C vacancy with 3 N in place of 3 Si beside it near the interface of SiO2 on the polar faces of 4H-SiC, 3.8 Å into the 4H-SiC from its (0001) silicon-face interface with SiO2 (interface 1) / HISS (remark: one site in one model; shallow levels aren't counted; the defect moves or rebonds away from this site; includes a wider rearrangement of the stack; probably a metastable form; a broken-symmetry spin state) / favored charge state with the Fermi energy at the 4H-SiC VBM: 4 e / stable charge state for EF at the 4H-SiC conduction band minimum: -3 e